Simulation summary

Cs₂LaCeS₄ (P3̄m1) by r2SCAN+rVV10 shifted to the HSE06 gap -> direct-transition absorption onset at α = 1 × 10⁴ cm⁻¹ 3.06 eV, theoretical absorption onset relative to the band gap 0.14 eV, direct-transition absorption onset at α = 10 × 10⁴ cm⁻¹ 5.32 eV, optical absorption coefficient for vertical transitions at a wavelength of 589 nm 0.00 per μm, η_max of an ideal 0.5 μm thick solar cell (direct transitions only) 3.0 %